First-principles data

According to transition-state theory on optB88-vdW//r²SCAN+rVV10 (no better than guessing on published processes), the initial uptake of bis(cyclopentadienyl)cobalt with no inhibitor on bare Mo(110) versus amorphous SiO2 with 4.1 OH per nm² (precursor at 10 Pa) (remark: r2SCAN+rVV10 missed its lab check on sticking probabilities; first steps on ideal surfaces, not a film's selectivity; one patch of a glass that a learned potential made; the slab has a lower form; this approach missed its lab check on selectivity; uptake on Mo(110) may be too high) has a log10 of the Mo(110)/SiO2 uptake rate ratio at 150 °C of 7.1, a log10 of the Mo(110)/SiO2 uptake rate ratio at 250 °C of 5.6 and a log10 of the Mo(110)/SiO2 uptake rate ratio at 350 °C of 4.6.